PbAg₇ in Fm3̄m was studied in EAM (force field), where its shear modulus (Hill average) equals 16.78 GPa, its Young's modulus (Hill average) equals 47.18 GPa, its elastic constant C11 equals 92.90 GPa, its elastic constant C12 equals 79.19 GPa, its elastic constant C44 equals 30.07 GPa and its Poisson's ratio (Hill average) equals 0.406.
Within DFT (PBEsol), A15 Nb3Ge in Pm-3n (-1.5% biaxial strain in the (111) plane, other dimensions held) (remark: doubtful: the cells may differ in a second way, such as a distortion that only some of them made, so their differences needn't come from the stated change) is found to have a density of states within about 0.2 eV of the Fermi level of 1.288 states/eV per atom, an energy relative to the unstrained cell of 9.776 meV/atom and a mean in-plane stress, positive in tension of -6.636 GPa.
FeMo₄ in I4/m was studied in DFT (PBEsol), where its calculated band gap equals 0.0 eV.
ZnCaBaP₂ in Cmc2₁ was studied in PET-OMat-S (machine-learned potential) (remark: without LO-TO splitting), where its highest zone-center phonon frequency equals 276 cm⁻¹.
Within PBEsol0, Sb₆MoO₁₂ in R3̄ is found to have a calculated smallest direct gap of 3.653 eV, a shear modulus (Hill average) of 14.78 GPa, a Young's modulus (Hill average) of 37.28 GPa, an elastic constant C11 of 36.77 GPa, an elastic constant C12 of 15.46 GPa and an elastic constant C13 of 9.72 GPa.
Within SevenNet-l3i5 (machine-learned potential), VCoSi in R-3m is found to have a formation energy of -0.2 eV per atom.
Ga₃PAs₂ in I4̄m2 was studied in PBEsol+D3, where its volume equals 22 Å³ per atom.
CaBaSeTe in P2₁/m (Pm ordered phase, 50% dissimilar pairs) was studied in DFT (PBEsol), where its volume equals 33 Å³ per atom.